compound & symmetry & system & method & remark & result \\
\hline
trigonal gallium aluminum arsenide GaAl$_{2}$As$_{3}$ & P3m1 & (11$\bar{2}$0)-oriented surface, t$_{film}$ = 8.0 Å & PBE & doubtful: it includes the strain energy of another functional's geometry & surface energy σ 0.69 J/m² \\
rhombohedral lithium tantalum niobium oxide Li$_{2}$TaNbO$_{6}$ & R3 & neutral tantalum-on-lithium antisite (site 1 of 2), pure-element reservoirs, 40-atom supercell & BLYP & doubtful: it includes the strain energy of another functional's geometry & formation energy E$_{f}$ 3.42 eV \\
monoclinic nickel tin antimonide Ni$_{3}$Sn$_{2}$Sb$_{2}$ & C2/m & (0 0 1)-oriented surface, t$_{film}$ = 5.1 Å & PBEsol & - & avg. NN distance r$_{NN}$ 2.520 Å; slab thickness d between the centres of the outermost atoms 3.022 Å; minimum interatomic distance 2.494 Å \\
MgZn5S3Te3 & P31m & - & vdW-DF-C09 & - & volume per atom 24.1 Å3/atom \\
TiMoSi4 & P2/c & (001) surface, 8.9 Å film & PET-OMat-S (machine-learned potential) & - & surface energy σ 1.86 J/m² \\
Ga2AlAs3 & P3m1 & (11-20) surface, 6.1 Å film & LDA & - & electron affinity χ 4.92 eV \\
orthorhombic InOBr & Pmmn & sulfur on the bromine site, 25% S substitution & r2SCAN+D3(BJ) & - & lattice parameter along the a axis 3.637 Å; length of lattice vector b 4.052 Å; c 8.576 Å; ⟨d$_{NN}$⟩ (dopant site, 2-fold coordination) 2.577 Å; volumetric strain based on volume per atom -1.518 % \\
orthorhombic Mg$_{2}$Zn$_{2}$SiGeO$_{8}$ & Imm2 & - & SevenNet-0 (machine-learned potential) & - & polycrystalline shear wave velocity 4.121 km s⁻¹; Debye temperature Θ$_{D}$ from the average sound velocity 631.3 K \\